the aqueous cleavage of the Si-C bond of Si(OH)3-CH3 (a cluster model of a low-k organosilicate) by HF, 2 further explicit waters, etchant at 1 mol/L, associative path by ωB97M-V/C-PCM//B3LYP-D4 (remark: this method missed its lab check) -> overall free-energy barrier ΔG‡ (25 °C, largest climb from the reactants or any earlier minimum) 172.3 kJ mol⁻¹, decadic logarithm of the Eyring–Polanyi rate per bond in s⁻¹ at 25 °C with etchant at 1 mol dm⁻³ -17.4
TiN(100) with each replaced N exchanged for 2 O, 11.2 per nm², starting from the bare surface, recoil ejection of Ti from the surface, individual trajectory of titanium recoiling perpendicularly outward from 0.44 Å below the slab's highest atom, initial kinetic energy 11.6 eV, 5 Ti–O bonds to the surface, 0 K, 0.71 nm² cell by r2SCAN molecular dynamics -> Ti restoring force (t = 8.05 fs) 2.71 eV/Å, Ti restoring force (t = 16.75 fs) 3.84 eV/Å, Ti restoring force (t = 24.8 fs) 4.45 eV/Å, Ti restoring force (t = 36.21 fs) 4.15 eV/Å, Ti restoring force (t = 50.79 fs) 2.50 eV/Å, Ti restoring force (t = 67.63 fs) 1.46 eV/Å